Relaxed structures from a DFT study of interstitial B at the Si core of the 90° Shockley partial in SiC (F-43m)

They can include metastable forms and reference structures, such as a clean host or a free molecule. Learned potentials proposed many of the starting structures, and made any amorphous part.

The defect in the dipole's cell (BC288Si288, net moment 1 μB), relaxed in r2SCAN:
577
Lattice="15.0888 -15.1411 0.0158 16.9147 15.1411 -0.0209 0 0 12.3218" pbc="T T T"
C 8.441 -7.882 0.015
C 13.822 -7.88 0.008
C 19.139 -7.877 0.007
Si 15.607 -7.254 0.008
Si 20.907 -7.258 0.007
Si 10.236 -7.231 0.009
C 15.643 -5.363 0.01
C 20.927 -5.385 0.011
Si 22.699 -4.787 0.026
Si 6.594 -4.698 0.008
Si 12.082 -4.703 0.013
Si 17.431 -4.736 0.008
C 22.752 -2.902 0.027
C 27.842 -2.916 0.006
C 12.179 -2.81 0.021
C 17.539 -2.847 0.006
Si 14.027 -2.193 0.014
C 14.301 -0.311 0.013
Si 16.101 0.323 -0.003
C 16.285 2.211 0.003
C 27.269 2.159 0.003
C 11.065 2.332 0.002
Si 18.086 2.841 -0.002
Si 12.823 2.893 0.009
C 18.156 4.732 0.003
C 23.551 4.681 0.027
C 12.865 4.761 0.011
Si 25.353 5.332 0.003
Si 9.346 5.389 -0.008
Si 14.63 5.375 0.007
Si 19.952 5.352 0.005
C 9.34 7.243 0
C 19.965 7.249 0.001
C 14.633 7.253 0.008
Si 11.104 7.853 0.023
Si 16.397 7.885 0
Si 21.754 7.883 0.005
C 11.079 9.716 0.049
C 16.356 9.771 -0.006
C 21.724 9.784 -0.008
Si 12.825 10.356 0.006
Si 18.118 10.404 -0.011
Si 23.548 2.755 0.065
Si 24.522 -2.323 0.171
Si 10.884 0.488 0.169
C 25.057 -0.5 0.605
Si 8.678 0.516 1.043
C 26.59 -0.493 1.314
C 8.473 2.348 1.446
C 13.053 -12.934 1.542
Si 14.816 -12.296 1.544
C 14.739 -10.406 1.546
C 20.04 -10.389 1.534
Si 16.508 -9.774 1.545
C 11.127 -7.88 1.549
C 16.491 -7.886 1.546
C 21.778 -7.891 1.544
Si 18.262 -7.255 1.547
Si 12.927 -7.248 1.55
C 18.292 -5.373 1.548
C 7.538 -5.306 1.546
Si 20.066 -4.756 1.55
Si 9.35 -4.638 1.522
C 20.15 -2.871 1.544
C 3.795 -2.837 1.541
C 9.375 -2.68 1.478
Si 5.573 -2.179 1.546
Si 16.697 -2.204 1.544
C 22.174 -0.383 1.491
C 5.261 -0.293 1.528
C 16.949 -0.319 1.529
Si 3.454 0.325 1.524
Si 18.77 0.309 1.501
Si 30.172 0.312 1.505
C 3.269 2.218 1.521
C 13.657 2.228 1.55
C 18.967 2.197 1.531
Si 26.271 2.729 1.55
Si 20.8 2.802 1.535
Si 5.003 2.874 1.509
Si 15.435 2.852 1.546
Si 10.216 2.955 1.53
C 15.499 4.738 1.546
C 20.848 4.705 1.543
C 26.245 4.668 1.537
C 10.228 4.803 1.544
Si 6.703 5.391 1.514
Si 17.277 5.366 1.543
C 22.664 7.245 1.547
C 17.287 7.255 1.541
Si 13.748 7.876 1.55
Si 19.065 7.882 1.539
C 13.711 9.751 1.549
C 19.027 9.776 1.531
Si 15.459 10.395 1.535
Si 20.804 10.411 1.53
C 15.365 12.28 1.52
Si 17.103 12.928 1.516
C 16.885 14.82 1.508
Si 11.131 -9.8 1.551
Si 23.546 -7.295 1.554
Si 7.542 -7.235 1.556
C 23.541 -5.447 1.562
C 12.961 -5.346 1.554
Si 25.29 -4.837 1.627
Si 14.768 -4.727 1.551
C 14.877 -2.835 1.555
Si 21.924 -2.273 1.556
Si 26.963 -2.329 1.554
Si 11.313 -2.129 1.555
C 11.763 -0.277 1.606
Si 13.516 0.338 1.567
Si 22.655 5.325 1.566
Si 11.996 5.387 1.551
C 11.99 7.248 1.56
C 25.262 -2.994 1.716
C 24.387 2.107 1.656
Si 23.922 0.232 1.869
B 7.959 -0.186 2.74
Si 8.452 -2.15 3.046
C 29.276 -0.335 3.005
Si 21.345 0.267 3.021
Si 27.401 0.266 2.96
Si 7.607 2.918 3.016
C 15.72 -12.929 3.08
Si 17.472 -12.293 3.079
C 12.051 -10.419 3.086
C 17.399 -10.408 3.082
Si 13.834 -9.78 3.084
Si 19.155 -9.772 3.077
C 8.439 -7.886 3.095
C 13.822 -7.884 3.087
C 19.134 -7.897 3.083
Si 15.607 -7.256 3.086
Si 20.896 -7.278 3.083
Si 10.231 -7.225 3.085
C 15.644 -5.365 3.088
C 20.903 -5.42 3.088
C 10.246 -5.291 3.078
Si 22.668 -4.847 3.095
Si 6.609 -4.694 3.092
Si 12.072 -4.694 3.093
Si 17.43 -4.736 3.087
C 22.675 -3.021 3.092
C 27.846 -2.902 3.101
C 6.551 -2.791 3.088
C 12.158 -2.796 3.104
C 17.535 -2.849 3.085
Si 2.858 -2.208 3.077
Si 14.024 -2.184 3.097
Si 19.326 -2.224 3.081
C 2.625 -0.316 3.067
C 14.323 -0.303 3.114
C 19.552 -0.337 3.06
Si 0.824 0.32 3.06
Si 16.122 0.324 3.087
Si 6.079 0.405 3.06
Si 11.005 0.418 3.148
C 16.296 2.213 3.082
C 21.663 2.155 3.098
C 27.245 2.165 3.062
C 5.877 2.275 3.052
C 11.053 2.293 3.081
Si 18.094 2.839 3.076
Si 29.033 2.821 3.056
Si 12.822 2.883 3.089
C 18.16 4.731 3.08
C 23.547 4.679 3.128
C 7.591 4.781 3.051
C 12.863 4.756 3.091
Si 19.955 5.349 3.083
Si 25.352 5.327 3.085
Si 9.348 5.402 3.078
Si 14.631 5.373 3.087
C 19.966 7.249 3.079
C 9.338 7.254 3.086
C 14.633 7.252 3.088
Si 11.108 7.85 3.105
Si 16.397 7.884 3.082
Si 21.756 7.883 3.083
C 11.089 9.702 3.131
C 16.356 9.771 3.076
C 21.73 9.788 3.071
Si 12.825 10.36 3.095
Si 18.118 10.402 3.07
C 18.017 12.292 3.058
Si 14.462 12.917 3.052
Si 23.536 2.756 3.185
Si 24.356 -2.348 3.268
C 9.358 -0.239 3.376
C 23.846 -0.514 3.732
C 22.307 -0.503 4.407
C 26.733 -0.379 4.545
C 13.04 -12.937 4.616
Si 14.811 -12.301 4.618
C 14.736 -10.409 4.624
C 20.043 -10.386 4.618
Si 11.149 -9.778 4.627
Si 16.506 -9.776 4.621
C 11.137 -7.869 4.623
C 16.488 -7.889 4.625
C 21.78 -7.884 4.623
Si 18.259 -7.259 4.621
Si 23.547 -7.282 4.641
Si 7.538 -7.242 4.638
Si 12.933 -7.244 4.626
C 18.287 -5.378 4.626
C 23.543 -5.428 4.648
C 7.534 -5.321 4.632
C 12.967 -5.347 4.626
Si 20.06 -4.768 4.625
Si 9.345 -4.667 4.632
Si 14.772 -4.727 4.628
C 20.135 -2.894 4.624
C 3.794 -2.839 4.619
C 14.884 -2.837 4.63
C 9.361 -2.736 4.636
Si 21.906 -2.33 4.614
Si 26.958 -2.271 4.631
Si 5.566 -2.182 4.614
Si 16.7 -2.203 4.626
C 5.254 -0.289 4.604
C 16.95 -0.318 4.627
Si 3.462 0.327 4.602
Si 18.751 0.314 4.607
Si 30.152 0.31 4.563
Si 8.448 0.561 4.642
C 3.274 2.22 4.602
C 13.664 2.231 4.632
C 18.956 2.203 4.621
C 8.458 2.375 4.601
Si 20.78 2.816 4.623
Si 26.341 2.808 4.635
Si 5.006 2.879 4.598
Si 10.229 2.945 4.621
Si 15.442 2.853 4.625
C 15.503 4.74 4.626
C 20.841 4.715 4.628
C 26.28 4.712 4.62
C 10.227 4.795 4.62
Si 22.647 5.335 4.649
Si 6.705 5.395 4.594
Si 11.997 5.387 4.633
Si 17.281 5.366 4.622
C 11.991 7.247 4.643
C 22.659 7.248 4.63
C 17.289 7.255 4.621
Si 13.751 7.874 4.63
Si 19.067 7.881 4.619
C 13.715 9.746 4.629
C 19.028 9.775 4.612
Si 15.46 10.398 4.615
Si 20.805 10.409 4.609
C 15.366 12.287 4.599
Si 17.106 12.93 4.595
C 16.887 14.823 4.571
Si 25.299 -4.825 4.686
C 25.277 -2.974 4.741
Si 11.294 -2.126 4.651
C 11.712 -0.255 4.723
Si 13.506 0.342 4.671
C 24.56 2.141 4.74
Si 24.989 0.259 4.953
Si 8.31 -2.159 6.126
C 7.779 -0.298 6.102
C 19.64 -0.34 6.107
C 29.359 -0.338 6.118
Si 0.82 0.321 6.141
Si 21.518 0.258 6.051
Si 27.567 0.265 6.078
C 21.695 2.156 6.14
C 5.882 2.257 6.142
Si 29.045 2.832 6.149
Si 7.586 2.965 6.135
C 7.58 4.809 6.142
C 18.025 12.298 6.14
Si 14.468 12.909 6.139
C 15.715 -12.928 6.157
Si 17.466 -12.29 6.154
C 12.055 -10.412 6.168
C 17.399 -10.402 6.159
Si 13.837 -9.776 6.166
Si 19.153 -9.751 6.151
C 8.441 -7.885 6.178
C 13.822 -7.88 6.167
C 19.139 -7.876 6.159
Si 15.607 -7.254 6.166
Si 20.906 -7.255 6.162
Si 10.239 -7.24 6.166
C 15.643 -5.363 6.169
C 20.926 -5.382 6.169
C 10.266 -5.328 6.156
Si 22.699 -4.786 6.186
Si 6.593 -4.704 6.17
Si 12.084 -4.709 6.166
Si 17.431 -4.735 6.167
C 22.752 -2.901 6.187
C 27.843 -2.914 6.167
C 6.514 -2.811 6.165
C 12.188 -2.817 6.167
C 17.539 -2.846 6.167
Si 2.869 -2.201 6.161
Si 14.036 -2.192 6.172
Si 19.338 -2.222 6.157
C 2.637 -0.31 6.152
C 14.336 -0.312 6.19
Si 16.119 0.323 6.168
Si 6.032 0.363 6.163
C 16.293 2.213 6.168
C 27.27 2.159 6.163
C 11.09 2.36 6.167
Si 18.09 2.843 6.161
Si 23.547 2.755 6.227
Si 12.844 2.906 6.17
C 18.159 4.733 6.165
C 23.551 4.68 6.19
C 12.876 4.772 6.173
Si 25.353 5.33 6.165
Si 9.349 5.401 6.159
Si 14.638 5.383 6.168
Si 19.953 5.353 6.167
C 9.341 7.251 6.165
C 14.638 7.259 6.17
C 19.965 7.25 6.163
Si 11.106 7.858 6.185
Si 16.401 7.889 6.162
Si 21.754 7.883 6.166
C 11.08 9.719 6.211
C 16.36 9.776 6.156
C 21.724 9.784 6.155
Si 12.826 10.358 6.167
Si 18.123 10.408 6.151
Si 24.522 -2.323 6.332
Si 10.948 0.511 6.279
C 25.057 -0.499 6.766
Si 8.822 0.513 7.385
C 26.59 -0.492 7.474
C 9.408 -2.739 7.626
C 8.461 2.329 7.643
C 13.054 -12.933 7.7
Si 14.817 -12.295 7.701
C 14.74 -10.405 7.704
C 20.03 -10.363 7.686
Si 11.132 -9.802 7.711
Si 16.508 -9.773 7.701
C 11.129 -7.884 7.709
C 16.492 -7.886 7.705
C 21.774 -7.873 7.703
Si 12.928 -7.25 7.71
Si 18.262 -7.254 7.703
Si 23.545 -7.288 7.717
Si 7.544 -7.233 7.72
C 18.292 -5.372 7.706
C 23.541 -5.442 7.724
C 7.546 -5.3 7.708
C 12.963 -5.348 7.712
Si 20.066 -4.754 7.709
Si 9.365 -4.665 7.676
Si 14.77 -4.729 7.712
C 20.15 -2.87 7.704
C 3.814 -2.818 7.709
C 14.879 -2.836 7.717
Si 21.924 -2.272 7.717
Si 26.963 -2.327 7.715
Si 16.699 -2.205 7.707
Si 5.594 -2.145 7.719
Si 11.337 -2.148 7.694
C 22.175 -0.383 7.653
C 5.292 -0.259 7.739
C 16.953 -0.319 7.701
Si 3.463 0.34 7.703
Si 13.512 0.332 7.728
Si 18.772 0.309 7.668
Si 30.174 0.313 7.66
C 3.257 2.228 7.681
C 13.659 2.224 7.712
C 18.969 2.198 7.695
Si 26.271 2.728 7.711
Si 20.801 2.803 7.697
Si 4.975 2.91 7.667
Si 15.436 2.852 7.708
Si 10.214 2.957 7.698
C 15.501 4.738 7.708
C 20.85 4.708 7.705
C 26.246 4.666 7.699
C 10.225 4.803 7.707
Si 22.656 5.327 7.728
Si 6.693 5.416 7.675
Si 11.995 5.386 7.712
Si 17.279 5.368 7.705
C 11.99 7.248 7.721
C 17.29 7.259 7.703
C 22.666 7.251 7.709
Si 13.749 7.876 7.711
Si 19.07 7.889 7.701
C 13.712 9.752 7.71
C 19.036 9.785 7.694
Si 15.46 10.396 7.697
Si 20.815 10.427 7.693
C 15.367 12.282 7.681
Si 17.105 12.93 7.676
C 16.89 14.822 7.658
Si 25.29 -4.835 7.789
C 11.758 -0.29 7.758
C 24.387 2.107 7.817
C 25.262 -2.992 7.877
Si 23.923 0.232 8.031
C 9.123 -0.279 9.059
Si 27.402 0.266 9.12
C 15.712 -12.926 9.241
Si 17.461 -12.286 9.242
C 12.052 -10.419 9.248
C 17.394 -10.402 9.242
Si 13.835 -9.78 9.246
Si 19.148 -9.76 9.239
C 13.822 -7.884 9.249
C 19.131 -7.888 9.244
Si 15.608 -7.256 9.247
Si 20.893 -7.269 9.245
Si 10.236 -7.229 9.248
C 20.902 -5.414 9.25
C 10.254 -5.302 9.239
Si 17.431 -4.738 9.248
C 17.536 -2.851 9.248
C 6.64 -2.663 9.244
Si 2.856 -2.2 9.239
Si 19.327 -2.225 9.243
Si 8.601 -2.105 9.193
C 2.602 -0.309 9.223
C 19.555 -0.337 9.224
C 29.277 -0.335 9.162
Si 0.811 0.322 9.216
Si 21.347 0.268 9.184
C 11.025 2.241 9.231
C 16.292 2.211 9.246
C 27.246 2.165 9.223
C 5.816 2.364 9.213
Si 18.093 2.84 9.239
Si 29.034 2.821 9.217
Si 12.799 2.858 9.246
Si 7.573 2.964 9.178
C 18.162 4.734 9.242
C 7.578 4.814 9.205
Si 25.354 5.328 9.247
Si 9.343 5.404 9.241
Si 14.622 5.364 9.247
Si 19.959 5.357 9.244
C 14.629 7.245 9.249
C 9.338 7.256 9.248
C 19.977 7.263 9.241
Si 16.395 7.882 9.243
Si 21.771 7.904 9.245
C 16.356 9.769 9.237
C 21.759 9.828 9.233
Si 18.119 10.404 9.232
C 18.017 12.293 9.219
Si 14.461 12.917 9.212
C 8.442 -7.884 9.257
C 15.644 -5.366 9.25
Si 22.668 -4.844 9.257
Si 12.078 -4.7 9.254
Si 6.648 -4.637 9.251
C 22.676 -3.019 9.253
C 27.845 -2.902 9.262
C 12.161 -2.8 9.267
Si 14.023 -2.189 9.26
C 14.297 -0.306 9.284
Si 16.11 0.323 9.255
Si 10.884 0.352 9.272
Si 5.991 0.51 9.321
C 21.664 2.156 9.26
Si 23.537 2.757 9.347
C 12.85 4.738 9.25
C 23.549 4.681 9.289
Si 11.107 7.849 9.267
C 11.089 9.701 9.293
Si 12.824 10.359 9.256
Si 24.356 -2.347 9.43
C 23.847 -0.514 9.894
Si 8.084 0.526 10.338
C 22.309 -0.503 10.569
C 26.735 -0.379 10.706
Si 30.147 0.31 10.723
C 8.434 2.327 10.698
C 16.875 14.823 10.729
C 13.037 -12.937 10.779
Si 14.808 -12.3 10.782
C 14.735 -10.408 10.787
C 20.029 -10.363 10.788
Si 11.15 -9.777 10.79
Si 16.505 -9.775 10.786
C 11.138 -7.867 10.788
C 16.488 -7.889 10.788
C 21.776 -7.876 10.785
Si 18.259 -7.259 10.787
Si 23.546 -7.281 10.803
Si 7.542 -7.232 10.796
Si 12.933 -7.243 10.789
C 18.287 -5.379 10.79
C 23.543 -5.427 10.809
C 7.545 -5.3 10.791
C 12.966 -5.345 10.792
Si 20.06 -4.768 10.789
Si 25.299 -4.825 10.847
Si 9.359 -4.659 10.79
Si 14.772 -4.728 10.791
C 20.136 -2.895 10.787
C 3.798 -2.834 10.774
C 14.881 -2.839 10.795
C 9.397 -2.732 10.789
Si 21.907 -2.329 10.776
Si 26.958 -2.271 10.792
Si 16.698 -2.206 10.789
Si 5.565 -2.142 10.773
Si 11.29 -2.15 10.825
C 5.139 -0.279 10.781
C 16.944 -0.32 10.788
Si 3.398 0.333 10.777
Si 13.438 0.342 10.823
Si 18.748 0.313 10.768
C 3.249 2.228 10.769
C 13.64 2.223 10.791
C 18.955 2.203 10.782
Si 15.428 2.846 10.785
Si 20.78 2.818 10.784
Si 26.342 2.808 10.796
Si 4.974 2.91 10.769
Si 10.193 2.9 10.765
C 15.495 4.734 10.787
C 20.842 4.718 10.789
C 26.281 4.712 10.781
C 10.216 4.766 10.776
Si 22.649 5.34 10.809
Si 6.696 5.407 10.756
Si 11.984 5.37 10.792
Si 17.277 5.363 10.783
C 11.986 7.236 10.803
C 17.288 7.254 10.782
C 22.664 7.257 10.79
Si 13.746 7.867 10.79
Si 19.068 7.884 10.78
C 13.712 9.741 10.789
C 19.032 9.777 10.771
Si 15.457 10.395 10.775
Si 20.809 10.419 10.771
C 15.362 12.284 10.758
Si 17.1 12.93 10.754
C 25.277 -2.974 10.902
C 11.574 -0.266 10.879
C 24.561 2.142 10.901
Si 24.99 0.26 11.114
C 7.776 -0.281 11.977
Si 8.299 -2.115 12.246
Si 21.518 0.258 12.211
Si 27.567 0.264 12.24
C 15.709 -12.928 12.323
Si 17.46 -12.288 12.325
C 12.055 -10.412 12.331
C 17.397 -10.401 12.327
Si 13.837 -9.776 12.33
Si 19.152 -9.753 12.327
C 10.26 -5.312 12.324
C 6.512 -2.806 12.318
Si 2.857 -2.204 12.318
Si 19.338 -2.223 12.318
C 2.59 -0.315 12.32
C 19.64 -0.34 12.267
C 29.359 -0.339 12.281
Si 0.797 0.318 12.308
Si 6.016 0.348 12.276
C 5.876 2.249 12.286
C 21.695 2.156 12.3
Si 29.044 2.832 12.312
Si 7.588 2.944 12.252
C 7.578 4.796 12.286
C 18.017 12.292 12.297
Si 14.467 12.908 12.301
